Crystal & Case & Method & Remark & Gibbs energy of the reactant complex relative to the separated reactants (25 °C) [kJ/mol] & Gibbs energy of the first transition state relative to the separated reactants (Al-O forms, 25 °C) [kJ/mol] & Gibbs energy of the first intermediate relative to the separated reactants (with the bond whole and a new group other than water on the metal, 25 °C) [kJ/mol] & Gibbs energy of the second transition state relative to the separated reactants (Al-Sb breaks, 25 °C) [kJ/mol] & Gibbs energy of the second intermediate relative to the separated reactants (with the bond broken and a new group other than water on the metal, 25 °C) [kJ/mol] & Gibbs energy of the third transition state relative to the separated reactants (H transfer, 25 °C) [kJ/mol] \\
\hline
reaction of H$_3$PO$_4$ with Al(OH)$_2$(H$_2$O)–SbH$_2$ (model compound for AlSb) that cleaves the Al–Sb linkage in aqueous solution & 1 M etchant, 3 more waters treated explicitly, bond from the metal to the incoming group forms first & r2SCAN-D4/SMD//B3LYP-D4 & this method missed its lab check; includes the metal's uptake of water; the metal may hold too few waters & -28.9 & 9.0 & -47.3 & -15.1 & -34.9 & -38.5 \\